When the (100) surface of NbPt2 [Immm] (4.2 Å film) is calculated with HSE, the E_vac − E_F is 4.84 eV.
We ran v2-sregTM on a (10-10)-oriented surface of AlNi2Nb [No. 194] (10.4 Å thick film) and found that its E_vac − E_F is 4.16 eV.
We ran GGA-PBEsol on a (100)-oriented surface of Al2Cu2Ag [No. 127] (10.7 Å thick film) and found that its E_vac − E_F is 4.50 eV.
When a (101)-oriented surface of WVSi4 [No. 123] (8.8 Å thick film) is calculated with vdW-DF3-opt1, the E_vac − E_F is 5.11 eV.
We ran v2-sregTM on a (010)-oriented surface of RuTa [No. 65] (10.1 Å thick film) and found that its E_vac − E_F is 4.17 eV.
We ran r²SCAN on a (110)-oriented surface of Zn2PtCo [No. 225] (10.4 Å thick film) and found that its E_vac − E_F is 4.79 eV.
We ran BEEF-vdW on a (010)-oriented surface of In4AsSb3 [No. 12] (10.4 Å thick film) and found that its E_vac − E_F is 4.62 eV.
We ran HSE on the (001) surface of Ta4InSe4S4 [F-43m] (5.2 Å film) and found that its E_vac − E_F is 4.50 eV.
We ran GGA-PBEsol on a (100)-oriented surface of AgPd2Sr2 [No. 127] (11.1 Å thick film) and found that its E_vac − E_F is 2.50 eV.
We ran HSE on a (001)-oriented surface of Pt2IrMo3 [No. 10] (13.3 Å thick film) and found that its E_vac − E_F is 5.11 eV.
We ran HSE on a (001) thin film of Rh3Ti2 (thickness ≈ 8 Å) and found that its E_vac − E_F is 4.20 eV.
We ran r²SCAN on the (101) surface of MgLa2Cu2 [P4/mbm] (5.2 Å film) and found that its E_vac − E_F is 2.67 eV.